{"compound": "hydroxylated (0001) surface of α-Al2O3 with a bridging OH density of 15.3 nm⁻²", "system": "C atom (in a molecule with no bond to the surface; bonded to 2 H and 2 C; one of 2 alike) of intact adsorbed BuNH2, coverage 0.73 per nm²", "method": "HSE06 ΔSCF on r²SCAN+rVV10 geometries", "binding energy E_b of the carbon 1s level with respect to the vacuum level of the surface without adsorbates (calibrated to one measured line) [eV]": 289.58}
{"compound": "bare Rh(111) surface", "system": "C atom (in C2H5N; bonded to 3 H and N) of the adsorbed product of the step NMe2* → MeN=CH2* + H* (earlier: NMe2 is adsorbed alone), coverage 1.01 per nm²", "method": "PBEsol ΔSCF on r²SCAN+rVV10 geometries", "remark": "its lab check passed, but had no case like this; the product may have lower forms", "E_B(C 1s) (E_F = 0, calibrated to one experimental line) [eV]": 284.96}
{"compound": "α-cristobalite SiO2(101) with 4.9 single silanols per nm²", "system": "C atom (in C9H17N2O3Ti; bonded to H, 2 C and Ti) of the adsorbed product of the step O-Ti(C5H5)(NMe2)2* + O3 → O-Ti(NMe2)2(C5H5O3)* (earlier: TiCp(NMe2)3 binds at O-H and loses NMe2 as HNMe2), coverage 0.61 per nm²", "method": "HSE06 ΔSCF on r²SCAN+rVV10 geometries", "remark": "its lab check passed, but had no case like this; the product may have lower forms", "binding energy E_b of the carbon 1s level with respect to the vacuum level of the surface without adsorbates (calibrated to one measured line) [eV]": 289.54}
{"compound": "hydroxylated monoclinic HfO2(-111) slab carrying 2.3 terminal OH groups, 2.3 bridging OH groups and 2.3 H2O molecules per square nanometer of surface", "system": "C atom (in C4F5; bonded to 2 C and F; C-C 1.33 to 1.43 Å, C-F 1.36 Å) of reacted hexafluorobutadiene (split into F (on Hf) and C4F5 (on O)), coverage 0.76 per nm²", "method": "HSE06 ΔSCF on r²SCAN+rVV10 geometries", "remark": "its lab check passed, but had no case like this; other products may be lower", "binding energy E_b of the carbon 1s level with respect to the vacuum level of the surface without adsorbates (calibrated to one measured line) [eV]": 292.38}
{"compound": "Ru(0001), with a quarter layer of O in hcp hollows (2×2)", "system": "C atom (bonded to 3 H and Si; one of 3 alike) of intact adsorbed SiMe3(OH), coverage 0.99 per nm²", "method": "r²SCAN ΔSCF on r²SCAN+rVV10 geometries", "remark": "its lab check passed, but had no case like this; the hole is probably overscreened in this small cell", "E_B(C 1s) (E_F = 0, calibrated to one experimental line) [eV]": 284.02}